DFT results

LiTmS₂ [R-3m, no. 166], face: (0 0 1)
functional: r2SCAN
area fraction of {001} facets in the Wulff shape: 22 %